Simulation summary

We ran harmonic transition-state theory on r2SCAN+rVV10//rev-vdW-DF2 on the loss of one O atom from adsorbed POF3 to the Ir(111) surface, leaving PF3* and O* (remark: the same calculation in rev-vdW-DF2 missed its lab check on barriers) and found that its log10 of the rate constant of the forward reaction in s⁻¹ at 200 °C is 12.4, its log10 of the rate constant of the forward reaction in s⁻¹ at 300 °C is 12.5, its log10 of the rate constant of the forward reaction in s⁻¹ at 400 °C is 12.6, its log10 of the reverse rate constant in s⁻¹ at 300 °C, per site at unit coverages is 5.0 and its log10 of the reaction probability per gas-surface collision at 300 °C is -0.1.
We ran harmonic transition-state theory on r2SCAN+rVV10//rev-vdW-DF2 on the reaction Ta(CH3NCH2)(N(CH3)2)* → Ta(N(CH3)2)* + CH3NCH2* on N-terminated ε-TaN(10-11) (remark: the same calculation in rev-vdW-DF2 missed its lab check on barriers) and found that its log10 of the rate constant of the forward reaction in s⁻¹ at 200 °C is 3.3, its log10 of the rate constant of the forward reaction in s⁻¹ at 300 °C is 5.0, its log10 of the rate constant of the forward reaction in s⁻¹ at 400 °C is 6.2 and its log10 of the reverse rate constant in s⁻¹ at 300 °C, per site at unit coverages is 3.3.
We ran harmonic transition-state theory on rev-vdW-DF2 on the surface step N2H4* + Cl* → NH2NH* + HCl* on the (321) face of molybdenum (remark: this method missed its lab check on barriers; only an estimate, as no saddle converged) and found that its log10 of the forward rate constant in s⁻¹ at 200 °C, per site at unit coverages is -6.7, its log10 of the forward rate constant in s⁻¹ at 300 °C, per site at unit coverages is -3.1, its log10 of the forward rate constant in s⁻¹ at 400 °C, per site at unit coverages is -0.6 and its log10 of the reverse rate constant in s⁻¹ at 300 °C, per site at unit coverages is 9.8.
We ran harmonic transition-state theory on rev-vdW-DF2 on the surface reaction Ti(CH3CH(CH2)CH3)(CH3)Cl2(ads) → Ti(CH3)Cl2(ads) + CH3CH(CH2)CH3(ads) on Al-terminated Al3Ti(110) (remark: this method missed its lab check on barriers) and found that its log10 of the rate constant of the forward reaction in s⁻¹ at 200 °C is 8.6, its log10 of the rate constant of the forward reaction in s⁻¹ at 300 °C is 9.5, its log10 of the rate constant of the forward reaction in s⁻¹ at 400 °C is 10.2 and its log10 of the reverse rate constant in s⁻¹ at 300 °C, per site at unit coverages is 10.3.
We ran harmonic transition-state theory on RPBE//rev-vdW-DF2 on the reaction Al(C2H5)3* + Ti(N(CH3)2)2Cl2* → Al(C2H5)3Cl* + Ti(N(CH3)2)2Cl* on Al-terminated γ-TiAl(110) (remark: close to its periodic image, so may depend on the cell's size; further bonds break past the saddle) and found that its log10 of the forward rate constant in s⁻¹ at 200 °C, per site at unit coverages is 0.4, its log10 of the forward rate constant in s⁻¹ at 300 °C, per site at unit coverages is 2.6, its log10 of the forward rate constant in s⁻¹ at 400 °C, per site at unit coverages is 4.1 and its log10 of the reverse rate constant in s⁻¹ at 300 °C, per site at unit coverages is -3.2.
We ran harmonic transition-state theory on r2SCAN+rVV10//rev-vdW-DF2 on the reaction SiOC(CF3)(CHC(CF3)(O))* → hfac* + Si* on Rh(111) (hfac: hexafluoroacetylacetonate) (remark: the same calculation in rev-vdW-DF2 missed its lab check on barriers; the slab's lower magnetic state isn't used) and found that its log10 of the rate constant of the forward reaction in s⁻¹ at 200 °C is 4.7, its log10 of the rate constant of the forward reaction in s⁻¹ at 300 °C is 6.1, its log10 of the rate constant of the forward reaction in s⁻¹ at 400 °C is 7.1 and its log10 of the reverse rate constant in s⁻¹ at 300 °C, per site at unit coverages is 8.4.
We ran harmonic transition-state theory on RPBE//rev-vdW-DF2 on the reaction Ta(N(CH3)2)2* → Ta(N(CH3)2)* + N(CH3)2* on Al-terminated Al3Ta(110) and found that its log10 of the rate constant of the forward reaction in s⁻¹ at 200 °C is 5.3, its log10 of the rate constant of the forward reaction in s⁻¹ at 300 °C is 6.8, its log10 of the rate constant of the forward reaction in s⁻¹ at 400 °C is 7.8 and its log10 of the reverse rate constant in s⁻¹ at 300 °C, per site at unit coverages is 4.9.
We ran harmonic transition-state theory on r2SCAN+rVV10//rev-vdW-DF2 on the reaction Ti(NH)I* → Ti(NH)* + I* on N/Ti-terminated TiN(100) (remark: the same calculation in rev-vdW-DF2 missed its lab check on barriers) and found that its log10 of the rate constant of the forward reaction in s⁻¹ at 200 °C is -2.2, its log10 of the rate constant of the forward reaction in s⁻¹ at 300 °C is 0.4, its log10 of the rate constant of the forward reaction in s⁻¹ at 400 °C is 2.2 and its log10 of the reverse rate constant in s⁻¹ at 300 °C, per site at unit coverages is 12.2.
We ran harmonic transition-state theory on r2SCAN+rVV10//rev-vdW-DF2 on the reaction C2H5* → CH3CH* + H* on Ru(10-15) (remark: the same calculation in rev-vdW-DF2 missed its lab check on barriers) and found that its log10 of the rate constant of the forward reaction in s⁻¹ at 200 °C is 9.1, its log10 of the rate constant of the forward reaction in s⁻¹ at 300 °C is 9.9, its log10 of the rate constant of the forward reaction in s⁻¹ at 400 °C is 10.5 and its log10 of the reverse rate constant in s⁻¹ at 300 °C, per site at unit coverages is 6.4.
When N atom transfer from adsorbed HCN to the Si-terminated CoSi2(111) surface, leaving CH* is calculated with harmonic transition-state theory on rev-vdW-DF2 (remark: this method missed its lab check on barriers), the log10 of the rate constant of the forward reaction in s⁻¹ at 200 °C is -8.1, the log10 of the rate constant of the forward reaction in s⁻¹ at 300 °C is -4.4, the log10 of the rate constant of the forward reaction in s⁻¹ at 400 °C is -1.7 and the log10 of the reaction probability per gas-surface collision at 300 °C is -10.0.
When HCl* → Cl* + H* on Si-terminated TaSi2(10-12) is calculated with harmonic transition-state theory on rev-vdW-DF2 (remark: this method missed its lab check on barriers), the log10 of the rate constant of the forward reaction in s⁻¹ at 200 °C is 11.1, the log10 of the rate constant of the forward reaction in s⁻¹ at 300 °C is 11.2, the log10 of the rate constant of the forward reaction in s⁻¹ at 400 °C is 11.2, the log10 of the reverse rate constant in s⁻¹ at 300 °C, per site at unit coverages is 0.1 and the log10 of the reaction probability per gas-surface collision at 300 °C is -0.9.
We ran harmonic transition-state theory on rev-vdW-DF2 on the reaction CNH2* → NH2* + C* on Si-terminated ZrSi2(021) (axes c < a < b) (remark: this method missed its lab check on barriers) and found that its log10 of the rate constant of the forward reaction in s⁻¹ at 200 °C is 7.6, its log10 of the rate constant of the forward reaction in s⁻¹ at 300 °C is 8.6, its log10 of the rate constant of the forward reaction in s⁻¹ at 400 °C is 9.3 and its log10 of the reverse rate constant in s⁻¹ at 300 °C, per site at unit coverages is -6.1.